Calculated properties

crystal & symmetry & system & method & remark & result \\
\hline
Ti-doped monoclinic HfO$_{2}$ (P21/c) with 6.25% of cation sites substituted & - & lattice-matched to the polar phase's (001) plane under 0% biaxial strain, own minimum-energy orientation, cation disorder from a single Hf$_{30}$Ti$_{2}$O$_{64}$ SQS & HSE06 on r2SCAN+rVV10 geometries & not checked against measurements & calculated band gap (counting any defect levels) 4.72 eV \\
polar orthorhombic (Pca21) ZrO2 with La on 6.25% of the cation sites and H on 3.12% of the anion sites & - & stress-free, one quasi-random Zr30La2O62H2 cell & DFT (LDA) & not checked against measurements & calculated band gap (counting any defect levels) 3.75 eV \\
AbA-BcB-AbA-stacked MoSe$_{2}$/WSe$_{2}$/MoSe$_{2}$ heterotrilayer & - & anion positions in capital letters, lowest plane first, strained to remove the lattice mismatch & HSE06 on r2SCAN+rVV10 geometries & not checked against measurements & calculated band gap 1.54 eV \\
orthorhombic Pbcn (non-polar) HfO$_{2}$ doped with W at a 12.5% cation-site fraction, charge balanced by cation vacancies at a 6.25% cation-site fraction & - & unstressed, disorder represented by a single Hf$_{26}$W$_{4}$O$_{64}$ quasirandom cell & DFT-r2SCAN & not checked against measurements & calculated band gap (counting any defect levels) 3.50 eV \\
180° ferroelectric domain wall parallel to (100) in the polar orthorhombic (Pca2_1) phase of ZrO$_{2}$ & - & tetragonal motif and polar-layer registry both preserved, strains ε$_{aa}$ = 0% and ε$_{bb}$ = +1.5% transverse to the polarization & r2SCAN+rVV10 & not checked against measurements & calculated band gap (of a single domain, on the supercell's k-mesh) 4.39 eV; calculated band gap (with the walls, on the supercell's k-mesh) 4.29 eV; VBM shift relative to a single domain 0.01 eV; conduction band edge relative to a single domain's -0.09 eV \\
polar orthorhombic (Pca21) ZrO$_{2}$ with Y on 6.25% of the cation sites and compensating vacancies on 1.56% of the O sites & - & biaxially strained (-3%) (001) film, single Zr$_{30}$Y$_{2}$O$_{63}$ SQS, coherent polarization reversal, O-crossing path through Pbcm (cation planes traversed) & HSE06 on r2SCAN+rVV10 geometries & - & calculated band gap (at the transition state) 4.55 eV \\
centrosymmetric orthorhombic (Pbcn) HfO$_{2}$ with Mg dopants on 3.12% of the metal sites and dopant-compensating vacancies on 1.56% of the O sites & - & lattice-matched to the polar phase's (001) plane under 0% biaxial strain, own minimum-energy orientation, cation disorder from a single Hf$_{31}$MgO$_{63}$ SQS & HSE06 on r2SCAN+rVV10 geometries & not checked against measurements & calculated band gap (counting any defect levels) 5.59 eV \\
O-deficient Sn-doped monoclinic HfO$_{2}$ (P21/c), 3.12% of cations replaced by Sn and 3.12% of O sites vacant without charge compensation & - & unstressed, disorder represented by a single Hf$_{31}$SnO$_{62}$ quasirandom cell & DFT-HSE06 & not checked against measurements & calculated band gap (counting any defect levels) 2.63 eV \\
Hf$_{0.25}$Zr$_{0.75}$O$_{2}$ (T phase, P42/nmc symmetry) & - & unstressed, disorder represented by a single Zr$_{24}$Hf$_{8}$O$_{64}$ quasirandom cell & HSE06 on r2SCAN+rVV10 geometries & - & calculated band gap 5.82 eV \\
orthorhombic Pbcn (non-polar) HfO$_{2}$ doped with Mo at a 6.25% cation-site fraction, charge balanced by cation vacancies at a 3.12% cation-site fraction & - & unstressed, disorder represented by a single Hf$_{29}$Mo$_{2}$O$_{64}$ quasirandom cell & HSE06 on r2SCAN+rVV10 geometries & not checked against measurements & calculated band gap (counting any defect levels) 3.62 eV \\
tetragonal (P42/nmc) ZrO2 with N on 3.12% of the anion sites and H on 3.12% of the anion sites & - & unstrained Zr$_{32}$O$_{60}$N$_{2}$H$_{2}$ supercell & DFT-HSE06 & not checked against measurements & calculated band gap (counting any defect levels) 4.78 eV \\
rock salt Al0.67Sc0.33N with Hf on 12.5% of the cation sites and compensating vacancies on 4.17% of the cation sites & - & stress-free, one quasi-random Al24Sc16Hf6N48 cell & HSE06 on r2SCAN+rVV10 geometries & this method missed its lab check & calculated band gap (counting any defect levels) 1.40 eV \\
NbF5 & C2/m & - & RPBE//rev-vdW-DF2 & has imaginary modes; on a k-mesh that can miss the band edges & calculated band gap 4.97 eV \\
tetragonal (P42/nmc) ZrO2 with Pb on 3.12% of the cation sites and compensating vacancies on 1.56% of the O sites & - & stress-free, one quasi-random Zr31PbO63 cell & r2SCAN+rVV10 & not checked against measurements & calculated band gap (counting any defect levels) 3.57 eV \\
wurtzite GaN alloyed with Lu at 8.33% of the cation sites & - & film orientation (0001), 0% biaxial strain, single quasi-random Ga$_{44}$Lu$_{4}$N$_{48}$ supercell, lowest unconstrained path located for switching 48 formula units & HSE06 on r2SCAN+rVV10 geometries & - & calculated band gap (at the transition state) 3.06 eV \\
P21/c ZrO$_{2}$ with 6.25% of the cations replaced by Sc, charge-balanced by O vacancies at 1.56% site concentration & - & lattice-matched to the polar phase's (001) plane under 0% biaxial strain, own minimum-energy orientation, cation disorder from a single Zr$_{30}$Sc$_{2}$O$_{63}$ SQS & HSE06 on r2SCAN+rVV10 geometries & not checked against measurements & calculated band gap (counting any defect levels) 5.01 eV \\
sphalerite-type Al$_{0.67}$Sc$_{0.33}$N with 8.33% Mg occupancy of the cation sites and 8.33% O occupancy of the anion sites & - & unstressed, disorder represented by a single Al$_{28}$Sc$_{16}$Mg$_{4}$N$_{44}$O$_{4}$ quasirandom cell & DFT (LDA) & the same calculation in HSE06 missed its lab check & calculated band gap (counting any defect levels) 2.57 eV \\
polar orthorhombic (Pca21) ZrO$_{2}$ with 12.5% Ce on the cation sites, the dopants filling adjacent cation planes in turn, normal to the a axis & - & uniform switching with interconversion of polar and spacer layers, Zr$_{28}$Ce$_{4}$O$_{64}$ supercell, no external stress & HSE06 on r2SCAN+rVV10 geometries & - & calculated band gap (at the transition state) 4.02 eV \\
polar orthorhombic (Pca21) ZrO2 with Sr on 3.12% of the cation sites and compensating vacancies on 1.56% of the O sites & - & (001) film at +2% biaxial strain, one quasi-random Zr31SrO63 cell & DFT-r2SCAN & not checked against measurements & calculated band gap (counting any defect levels) 3.95 eV \\
polar orthorhombic (Pca21) Hf0.25Zr0.75O2 with Sc on 6.25% of the cation sites and compensating vacancies on 1.56% of the O sites & - & stress-free, one quasi-random Zr23Hf7Sc2O63 cell & DFT (LDA) & not checked against measurements & calculated band gap (counting any defect levels) 3.43 eV \\
Sr$_{4}$Ti$_{3}$O$_{10}$ member of the Ruddlesden-Popper homologous series & - & I4/mmm film in (001) orientation, strained +0.5% along both in-plane directions & DD-PBE0 on r2SCAN+rVV10 geometries & not checked against measurements & calculated band gap 3.44 eV \\
BaTiO$_{3}$ with the perovskite structure & - & R3m film in (001) orientation, strained 0% along both in-plane directions & DD-PBE0 on r2SCAN+rVV10 geometries & not checked against measurements & calculated band gap 3.87 eV \\
(Zn, Ti)-codoped w-AlN with Zn on 4.17% and Ti on 4.17% of cation sites & - & unstressed, disorder represented by a single Al$_{44}$Zn$_{2}$Ti$_{2}$N$_{48}$ quasirandom cell & HSE06 on r2SCAN+rVV10 geometries & this method missed its lab check & calculated band gap (counting any defect levels) 4.22 eV \\
wurtzite GaN with B on 2.08% of the cation sites & - & stress-free, one quasi-random Ga47BN48 cell & HSE06 on r2SCAN+rVV10 geometries & this method missed its lab check & calculated band gap (counting any defect levels) 3.32 eV \\